Within rev-vdW-DF2//r2SCAN+rVV10, the etch step SF6(g) → 2 F (each on 2 Hf) + SF4 (on 1 O), with the surface's O-Hf formed, and Hf-O parted (SF6 breaking its S-F bond) on bare monoclinic HfO2(001) (1.06 nm² cell) (remark: not checked against measurements; the surface is metastable, as it has a lower form) is found to have a reaction barrier with respect to the adsorbed reactant of 0.85 eV, a saddle-point energy relative to the separated reactants of 0.61 eV, a barrier height for the reverse reaction of 3.81 eV and an overall energy barrier (largest energy rise from any state to any later state) of 0.85 eV.
Within PBE0-D3(BJ) on r2SCAN+rVV10 geometries, the reaction Si-O + HCl → Si-Cl + H-O of one molecule with one Si-O bond in amorphous SiO2 of ordinary density, built by bond switching (at one 1.64 Å bond picked for a low transition state, with the attacked Si bonded to 4 O, and the leaving O to 2 Si at an angle of 113° to the bond) (remark: barely checked against measurements; the glass is a bond-switching model; probably about 0.2 eV too low, to judge by coupled cluster on molecules) is found to have a relative TS energy ΔE_TS (w.r.t. the gas-phase reactant and guest-free glass) of 0.74 eV and an activation barrier ΔE‡ referenced to the molecule's most stable precursor state at the bond of 1.03 eV.